a shorted capacitor of polar (Pca21) Hf0.5Zr0.5O2 (001) between O-ended RuO2(100) electrodes, 8 cation planes thick, ordered alloy, rutile RuO2 strained to fit the film, abrupt single-domain model, polarization counted from cubic fluorite, with 1/2 O added for each outermost cation at its top interface, polarized away from the top interface, planes counted from the interface that the polarization points away from
functional: r2SCAN+rVV10
remark: not checked against measurements; the film became distorted at an interface
layer-resolved density of states at EF for cation layer 7: 0.0026 per eV per cation
layer-resolved density of states at EF for cation layer 8: 0.053 per eV per cation

alpha-quartz SiO2 (P3221), F on O's site next to Ge on Si's site, in its lowest form at each charge
functional: DD-r2SCAN
remark: the supercell may bias an open shell's anisotropy; not checked against measurements
dE_f/dε for biaxial strain in the (001) plane, tension positive, q = 0: -80 meV/%
lowest slope of formation energy vs. tensile strain among defect orientations, uniaxial stress along [100], charge 0: -52 meV/%
dE_f/dε for uniaxial stress ∥ [100] (ε > 0 in tension, q = 0, max. over orientations): -16 meV/%

CH2C(O)CHC(O)O* dissociation to CHC(O)CHC(O)O* + H* at the (100) surface of rhodium
functional: harmonic transition-state theory on r2SCAN+rVV10//rev-vdW-DF2
remark: the same calculation in rev-vdW-DF2 missed its lab check on barriers
log10 of the forward rate constant in s⁻¹ at 200 °C: 5.7
log10 of the forward rate constant in s⁻¹ at 300 °C: 7.1
log10 of the forward rate constant in s⁻¹ at 400 °C: 8.0
log10 of the reverse rate constant in s⁻¹ at 300 °C, per site at unit coverages: 7.8

bare Cu(100), O atom (bonded to C, and to Cu of the surface) of intact adsorbed acetic acid, coverage 0.99 per nm²
functional: r2SCAN on r2SCAN+rVV10 geometries
net Bader charge of the oxygen atom in the ground state: -1.22 e
Bader atomic charge q(O) in the core-hole final state, hole charge counted: -0.75 e
increase in the adsorbate's Bader electron population with the core hole (an overestimate of the charge transfer): 0.62

amorphous InGaZnO4 capped with amorphous HfO2, Hf atom (bonded to 7 O at 1.93 to 2.40 Å; bonded to the added O; 3.9 Å into the amorphous HfO2 from the interface) at interstitial O (charge +1; spin moment 1 μB; 4.2 Å into the amorphous HfO2 from the interface) in a stack
functional: HSE06 ΔSCF
remark: atoms' shifts narrowly missed their lab check; one small model of the interface; the mean of any spin-split line; includes a wider rearrangement of the stack; atoms move off their sites; the frozen core made Hf's shifts 21% too large in test molecules
Hf 4f core-electron binding energy shift (ΔCEBE), zeroed at the interior average of the amorphous HfO2 film without the defect: 0.06 eV

a free-standing (-111) film of 6 cation layers cut from monoclinic (P21/c) ZrO2, bare, doped with 1 Al for Zr and 1 interstitial H per 44 Å² cell, dopants in the outermost cation layer
functional: r2SCAN+rVV10
remark: not checked against measurements
mean change on doping in the bond vectors of cation layer 1, counted from the face near the dopants: 0.39 Å
mean change on doping in the bond vectors of cation layer 2, counted from the face near the dopants: 0.18 Å
mean change on doping in the bond vectors of cation layer 3, counted from the face near the dopants: 0.07 Å
mean change on doping in the bond vectors of cation layer 4, counted from the face near the dopants: 0.04 Å
mean change on doping in the bond vectors of cation layer 5, counted from the face near the dopants: 0.02 Å
mean change on doping in the bond vectors of cation layer 6, counted from the face near the dopants: 0.01 Å

α-alumina (R-3c), sulfur-for-oxygen substitution, q = +4, S relaxed off-site to a vacancy–interstitial-like geometry, no electron–phonon scattering, defect density 1e20 cm⁻³
functional: HSE06 (partly with r2SCAN force constants) + T-matrix and Boltzmann transport
remark: the same calculation in r2SCAN missed its lab check on dopants that give free carriers; the defect's scattering is probably a little low
average phonon-defect scattering rate at 2 THz due to force-constant changes only: 5.0 ns⁻¹
average phonon-defect scattering rate at 3 THz due to force-constant changes only: 32 ns⁻¹
average phonon-defect scattering rate at 4 THz due to force-constant changes only: 200 ns⁻¹
average phonon-defect scattering rate at 6 THz due to force-constant changes only: 320 ns⁻¹
average phonon-defect scattering rate at 8 THz due to force-constant changes only: 310 ns⁻¹
average phonon-defect scattering rate at 12 THz due to force-constant changes only: 290 ns⁻¹

Sc_W in W(110) (site depth 4.4 Å)
functional: r2SCAN+rVV10 on rescaled rev-vdW-DF2 geometries
remark: the same calculation in rev-vdW-DF2 missed its lab check on pure metals
substitution energy of Sc for W relative to bulk Sc and bulk W: 0.19 eV